{"formula": "a-InZnO (In:Zn = 1:1)", "case": "In atom (neighbours O at 2.08, 2.15, 2.16, 2.20, 2.23 and 2.28 Å; nearest metal In at 3.18 Å; 4.67 Å from the defect) at an O vacancy (charge +1; the missing O was bonded to 1 In and 3 Zn; nearest metals In at 1.8 Å, Zn at 1.9 Å, Zn at 2.2 Å, Zn at 2.6 Å and Zn at 3.3 Å)", "xc": "HSE06 on r²SCAN geometries", "remark": "not checked against measurements; a learned potential made the glass; it may ionize in a larger cell; this method's Ga and In couplings were 30 to 70% too small in two measured radicals; the isotropic part lacks core polarization; this form is never the stable one in HSE06", "¹¹⁵In hyperfine tensor average (A_xx + A_yy + A_zz)/3 [MHz]": 75.3, "¹¹⁵In hyperfine coupling tensor principal component (smallest in magnitude) [MHz]": 71.1, "principal hyperfine parameter A_ii of ¹¹⁵In (second largest in magnitude) [MHz]": 71.9, "¹¹⁵In A-tensor principal value (largest by absolute value) [MHz]": 83.0}
{"formula": "5-layer stack of MoS2 in AbA CaC BcB CaC AbA stacking", "case": "bottom-up stacking notation, uppercase anions", "xc": "optB86b-vdW", "remark": "not checked against measurements", "fixed lattice constant (a = a_monolayer) [Å]": 3.161, "E_b per interface [meV/Å²]": 25.23, "out-of-plane potential difference (top minus bottom, in vacuum) [mV]": 0.0, "out-of-plane dipole moment per unit area P_2D (positive upward) [pC/m]": 0.000}